* HfTiO4 (P-4m2), at 3 GPa: r2SCAN (remark: doubtful) average electron effective mass 1.17 mₑ
* ordered In0.5Al0.5P (P3m1, no. 156): PET-MAD-S 1.6 (machine-learned potential) cell volume per atom 23.0 Å³ per atom